An antimony-on-selenium substitution (site 1 of 3) in Be2ZnSe3 [#9] (1 in 18) was studied in mBJ, where its calculated maximum gap around the Fermi energy equals 2.189 eV and its calculated E_LUMO − E_HOMO equals 0.638 eV.